Within r2SCAN with independent particles and HSE06's gap, at 589 nm, Ba3Sc2F12 in P4/mbm (gap: HSE06, wavelength: 589, thickness: 500) is found to have a real part of the refractive index at 589 nm (provided the direct gap exceeds the photon energy) of 1.555 and a birefringence at 589 nm (if below the direct band gap) of 0.008.